Computed values

compound & symmetry & system & experiment & theory & remark & result \\
\hline
Ir2Si3Se3 & R-3 & (10-11) surface & - & r2SCAN+rVV10 & - & γ$_{surf}$ 1.28 J/m^2 \\
CuAcAs$_2$ & P2$_1$/m, no. 11 & (102)-oriented surface & - & r2SCAN+rVV10 & - & γ$_{surf}$ 0.96 J/m^2 \\
Lu5Pd2Cu & I4/mcm & (102) surface & - & DFT (r2SCAN) & - & vacuum work function 3.27 eV \\
AuTa$_3$C$_2$ & P6$_3$/mmc, no. 194 & - & - & DFT-PBEsol & - & shear modulus G 111 GPa; elastic modulus (E) 291 GPa \\
Ru3O3F8 & C2/c & - & - & DFT (r2SCAN) & - & theoretical bandgap energy 0.58 eV \\
orthorhombic palladium diselenide & Pbca, no. 61 & - & density = 6.77 g/cm³ (distorted pyrite-type orthorhombic) & r2SCAN+rVV10 & - & density 6.69 g/cm3; decomposition energy ΔE$_d$ (compound minus competing phases) 9 meV per atom; cohesive energy 3.60 eV per atom; DOS at E$_F$ 0.04 per eV per atom \\
Mo$_3$Te$_3$S & R-3, no. 148 & (10-11)-oriented surface & - & DFT (r2SCAN) & on (10−11), nearest to Mo and Te & ΔE‡_diss from H$_2$O(g) (r²SCAN) 0.51 eV; r2SCAN H$_2$O* dissociation barrier 1.33 eV; transition-state energy E$_{TS}$ for dissociative adsorption of H$_2$O (r²SCAN) 0.51 eV; E$_{ads}$(dissociated H$_2$O, adjacent fragments, r2SCAN) 0.37 eV \\
VCuK$_2$Te$_4$ & Fddd, no. 70 & point defect Vac$_\text{Cu}$[0] & - & r2SCAN+rVV10 & - & vacancy-induced change in total magnetic moment 0.00 Bohr magnetons \\
MnV2S3 & Immm & - & - & DFT (r2SCAN) & - & average volume per atom 16.6 Å³/atom \\
Pb$_3$Mg$_3$Sc$_2$ & P6$_3$/mcm, no. 193 & (10-12)-oriented surface & - & DFT (r2SCAN) & - & vacuum work function 3.93 eV \\
Ga$_5$Ho$_3$ & Cmcm, no. 63 & (310)-oriented surface & - & DFT (r2SCAN) & - & γ$_{surf}$ 1.26 J/m^2 \\
BiMgCaI & P-3m1, no. 164 & gap: HSE06, wavelength: 589, thickness: 500 & - & an independent-particle absorption spectrum (r2SCAN+rVV10, shifted to HSE06's gap) & - & theoretical optical absorption edge minus bandgap 0.36 eV; n(589 nm) 3.11; birefringence value (Δn) at λ = 589 nm 0.211 \\
IrSnI$_5$ & P2$_1$, no. 4 & (10-2)-oriented surface & - & DFT (r2SCAN) & - & γ$_{surf}$ 0.03 J/m^2 \\
Ba$_3$V$_6$O$_{19}$ & P1, no. 1 & - & - & r2SCAN0 & - & average volume per atom 15.1 Å³/atom \\
Cu2SiTeSe2 & Cc & - & - & r2SCAN+rVV10 & - & magnetic moment 0.00 μB/atom \\
Zr$_6$Tl$_3$N$_4$ & P-6m2, no. 187 & - & - & DFT (r2SCAN) & - & density 9.34 g/cm3; cohesive energy 5.81 eV per atom; DOS at E$_F$ 0.549 per eV per atom \\
InAuPtYb & F-43m, no. 216 & - & - & DFT-PBEsol & - & density 14.59 g/cm3; decomposition energy ΔE$_d$ (compound minus competing phases) 74 meV per atom; DOS at E$_F$ 0.92 per eV per atom \\
Ru$_8$Bi$_2$BaO$_{24}$ & Cm, no. 8 & - & - & r2SCAN+rVV10 & - & ΔE$_f$ -1.27 eV per atom \\
ZnNdAsO & R-3m, no. 166 & - & - & DFT (r2SCAN) & 4f moments left out & magnetic moment 0.00 μB/atom \\
Au$_3$Ca$_8$Si$_{12}$ & Amm2, no. 38 & - & - & DFT (r2SCAN) & - & bulk elastic modulus 68 GPa \\
Ni$_9$Li$_4$O$_{11}$ & R-3m, no. 166 & - & - & r2SCAN+U+rVV10 & - & average surface energy γ$_{avg}$ of the Wulff particle 0.80 J/m^2; Wulff area fraction of the main facet family 74 %; crystal elongation from the Wulff construction 1 \\
MgWO$_4$ (magnesium tungsten oxide) & C2, no. 5 & - & - & DFT-PBEsol & - & magnetic moment 0.00 μB/atom \\
AgLaCa2AsBr5 & P-3m1, trigonal & neutral v_{Br}, Br-rich limit & - & r2SCAN+rVV10 & - & energy of formation 4.10 eV \\
NbGe & P2$_1$3, no. 198 & (110)-oriented surface & - & DFT (r2SCAN) & - & vacuum work function 4.65 eV \\